Simulation summary

Calculations on orthorhombic La3SnS6 (space group Cmc21, No. 36) with r2SCAN+rVV10 yield an electrons per atom (filled shells, S 3p) of 4.7 and a band centre from the Fermi level (filled shells, S 3p) of -2.89 eV.
With r2SCAN meta-GGA, we obtain for Hf5Fe4Zn (space group P4/mmm) an electrons per atom (filled shells, Hf 5d) of 3.2, a band centre from the Fermi level (filled shells, Hf 5d) of -2.25 eV, an electrons per atom (filled shells, Fe 3d) of 6.9, a band centre from the Fermi level (filled shells, Fe 3d) of -1.60 eV, an electrons per atom (filled shells, Zn 3d) of 9.9 and a band centre from the Fermi level (filled shells, Zn 3d) of -7.39 eV.
Calculations on cubic CaCu4Ge (space group F-43m, No. 216) with r2SCAN meta-GGA yield an electrons per atom (filled shells, Cu 3d) of 9.8, a band centre from the valence band top (filled shells, Cu 3d) of -2.96 eV, an electrons per atom (filled shells, Ge 4s) of 1.7, a band centre from the valence band top (filled shells, Ge 4s) of -8.35 eV, an electrons per atom (filled shells, Ge 4p) of 3.6 and a band centre from the valence band top (filled shells, Ge 4p) of -2.79 eV.
With r2SCAN meta-GGA, we obtain for rhombohedral Ti4SnC2 (space group R-3m, No. 166) an electrons per atom (filled shells, Ti 3d) of 2.8, a band centre from the Fermi level (filled shells, Ti 3d) of -2.28 eV, an electrons per atom (filled shells, Sn 5s) of 1.4, a band centre from the Fermi level (filled shells, Sn 5s) of -7.80 eV, an electrons per atom (filled shells, Sn 5p) of 2.9 and an electrons per atom (filled shells, C 2p) of 3.4.